DFT (r2SCAN) predicts that Y2SiAs in Cmcm has an absorption of a small sphere in water (400 to 700 nm) of 11 μm²/μm³ and an absorption of a small sphere in water (700 to 1350 nm) of 6.1 μm²/μm³. r2SCAN+U shifted to the HSE06 gap predicts that MnZnNd$_{2}$O$_{6}$ in C2/m has a refractive index at long wavelengths of 2.28, an electronic permittivity of 5.20, a refractive index at 589 nm of 2.37, a birefringence at long wavelengths of 0.056, a birefringence at 589 nm of 0.060 and a Abbe number of 18.